Formula  Symmetry  System  Theory  Remark  Ionization potential [eV]
ordered Ge₀.₇₅Si₀.₂₅  Pmc2₁  (010) facet, H-terminated 20.6 Å slab  HSE12  -  4.6
TaTe₄I  P-1  nanosheet, N = 2 layers  r2SCAN+D3(BJ)  -  5.3
Fr2ScAgCl6  Fm-3m  (110) surface, 11.0 Å film  HISS+SOC  -  8.2
Sn₄GeS₄Se₆  Cm  nanosheet, N = 2 layers  HSE06+D3(BJ)  -  6.6
KIrF₆  R-3m  (11-20) facet, film 3.8 angstroms in thickness  DFT-HSE06  -  8.2
Bi₃InSe₆  P2₁/m  (010) facet, film 4.1 angstroms in thickness  DFT (LDA)  -  5.6
TeSe₂  -  Bi dopant on a Te site in a sheet, 1 out of 12  HSEsol  doubtful: the cells may differ in a second way, such as a distortion that only some of them made, so their differences needn't come from the stated change  5.8
CaBe2P2  P-3m1  (10-11) surface, 8.7 Å film  DFT-PBEsol  -  4.0
β-NaN₃  -  (10-10) facet, film 6.3 angstroms in thickness  HSE12s  -  6.1
Ti₂SnO₆  P-31m  (10-11) facet, film 12.4 angstroms in thickness  DFT-PBEsol  -  7.4
Cs2KRhCl6  Fm-3m  (110) surface, 14.9 Å film  SG4  -  5.1
HfPtS₃Se  Pm  nanosheet, 1-layer slab  MS-PBEl  doubtful  6.1